Compound & Symmetry & Functional & Superconducting temperature by anisotropic Eliashberg theory [K] \\
\hline
Y$_{3}$CdO & Pm$\bar{3}$m & anisotropic Eliashberg theory in PBEsol & 0.0 \\
TiS & P6$_{3}$/mmc & anisotropic Eliashberg theory in PBEsol & 0.9 \\
TiPt$_{8}$ & I4/mmm & anisotropic Eliashberg theory in PBEsol & 0.0 \\
Nb$_{2}$B & Cmcm & anisotropic Eliashberg theory in PBEsol & 0.7 \\